Calculated properties

We ran r²SCAN-D4//ωB97X-D3(BJ) on the gas-phase ion-pair formation e⁻ + MoCl5(OSiMe3) → MoCl5⁻ + OSiMe3⁺ (rearranged) + e⁻ (remark: not checked against measurements) and found that its Eth (thermochemical, 0 K) is 5.01 eV.
We ran B2GP-PLYP-D3(BJ)//ωB97X-D3(BJ) on the gas-phase dissociative electron attachment e⁻ + Pd(OH)(dmap) → Pd(dmap) + OH⁻ (dmap: 1-dimethylamino-2-propoxo) (remark: not checked against measurements) and found that its Eth (thermochemical, 0 K) is 1.22 eV.
When the gas-phase dissociative ionization e⁻ + PMe2(OiPr) → PMe2⁺ + OiPr + 2 e⁻ is calculated with r²SCAN-D4//ωB97X-D3(BJ) (remark: not checked against measurements), the Eth (thermochemical, 0 K) is 11.42 eV.
We ran ωB97M-V//ωB97X-D3(BJ) on the gas-phase dissociative electron attachment e⁻ + V(SiMe3)Cl3 → V(SiMe3)Cl2 + Cl⁻ (remark: not checked against measurements) and found that its Eth (thermochemical, 0 K) is -0.04 eV.
When the gas-phase dissociative electron attachment e⁻ + YH(tBu)2 → YH(tBu) + tBu⁻ is calculated with B2GP-PLYP-D3(BJ)//ωB97X-D3(BJ) (remark: not checked against measurements), the Eth (thermochemical, 0 K) is 2.66 eV.
When the gas-phase ion-pair formation e⁻ + YCl2(OSiMe3) → YCl2⁺ + OSiMe3⁻ + e⁻ is calculated with CCSD(T)//ωB97X-D3(BJ) (remark: not checked against measurements), the Eth (thermochemical, 0 K) is 9.55 eV.
When the gas-phase dissociative electron attachment e⁻ + RhH(chd) → RhH⁻ + chd (chd: 1,3-cyclohexadiene) is calculated with CCSD(T)//ωB97X-D3(BJ) (remark: not checked against measurements; some of this molecule's thresholds have a large triples correction; spin-contaminated), the Eth (thermochemical, 0 K) is 1.40 eV.
We ran PBE0-D3(BJ)//ωB97X-D3(BJ) on the gas-phase dissociative electron attachment e⁻ + Te(NHMe)(NEtMe) → Te(NHMe) + NEtMe⁻ (remark: not checked against measurements) and found that its Eth (thermochemical, 0 K) is 1.19 eV.
We ran CCSD(T)//ωB97X-D3(BJ) on the gas-phase dissociative electron attachment e⁻ + GaCpMe2 → GaMe2 + Cp⁻ (remark: not checked against measurements) and found that its Eth (thermochemical, 0 K) is 1.23 eV.
We ran ωB97M-V//ωB97X-D3(BJ) on the gas-phase dissociative ionization e⁻ + CrCp(NH2) → CrCp⁺ + NH2 + 2 e⁻ (remark: not checked against measurements) and found that its Eth (thermochemical, 0 K) is 9.95 eV.
We ran PBE0-D3(BJ)//ωB97X-D3(BJ) on the gas-phase dissociative electron attachment e⁻ + NbO(OH)(OiPr)2 → Nb(OH)(OiPr)2⁻ + O (remark: not checked against measurements) and found that its Eth (thermochemical, 0 K) is 7.47 eV.
When the gas-phase ion-pair formation e⁻ + MgCp(NHtBu) → Mg(NHtBu)⁺ (rearranged) + Cp⁻ + e⁻ is calculated with ωB97M-V//ωB97X-D3(BJ) (remark: not checked against measurements), the Eth (thermochemical, 0 K) is 8.39 eV.
We ran CCSD(T)//ωB97X-D3(BJ) on the gas-phase dissociative electron attachment e⁻ + Htriaz → triaz + H⁻ (parent molecule: 1,3-diisopropyltriazene, triaz: the neutral radical of the 1,3-diisopropyltriazenido ligand) (remark: not checked against measurements) and found that its Eth (thermochemical, 0 K) is 3.18 eV.
We ran r²SCAN-D4//ωB97X-D3(BJ) on the gas-phase ion-pair formation e⁻ + IrCp(vtms)(CO) → Ir(vtms)(CO)⁺ (rearranged) + Cp⁻ + e⁻ (vtms: vinyltrimethylsilane) (remark: not checked against measurements) and found that its Eth (thermochemical, 0 K) is 8.85 eV.
When the gas-phase electron-impact dissociative ionization e + CoBr(CO)3 → Co(CO)3⁺ + Br + 2e is calculated with CCSD(T)//ωB97X-D3(BJ) (remark: not checked against measurements; some of this molecule's thresholds have a large triples correction; a ground state's spin is unsure), the Eth (thermochemical, 0 K) is 10.27 eV.
When the gas-phase dissociative electron attachment e⁻ + V(NtBu)H3 → V(NtBu)H2⁻ + H is calculated with B2GP-PLYP-D3(BJ)//ωB97X-D3(BJ) (remark: not checked against measurements), the Eth (thermochemical, 0 K) is 1.47 eV.